{"formula": "amorphous InGaZnO4 generated with a cooling rate of 3 K/ps", "case": "O atom (bonded to 3 Ga; 3.14 Å from the defect) at an O vacancy holding one H (charge -1; as H on metal; the missing O was bonded to 2 In and 1 Zn; nearest metals In at 1.8 Å, In at 1.8 Å, Zn at 2.0 Å, Ga at 3.0 Å and Ga at 3.4 Å)", "xc": "LAK on r2SCAN geometries", "remark": "such values missed their lab check; a learned potential made the glass; metals trap two of the electrons, and in HSE06 such forms are almost never as stable as charge +1", "¹⁷O quadrupolar coupling constant C_Q [MHz]": 5.86}